Calculated properties

| crystal | method | result |
|---|---|---|
| Br\|Si3\|H with 25×10¹² holes per cm² | Our DFT code (LDA, rigid bands) | energy-gap Stark shift 33 meV; CET 1.45 nm |
| CH3\|Si4\|Cl with 5.5×10¹² electrons per cm² | VASP (PBE, rigid bands) | energy-gap Stark shift -73 meV |
| H\|Si1Ge2Si1\|CH3 at +1.6% strain with 19×10¹² electrons per cm² | VASP (PBE, rigid bands) | energy-gap Stark shift -22 meV; V_gate 2.54 V; CET 1.82 nm |
| CN/Si2/H at an electron density of 1.5×10¹³ cm⁻² | Our DFT code (LDA, rigid bands) | energy-gap Stark shift 10 meV; V_gate -2.38 V; CET 1.73 nm |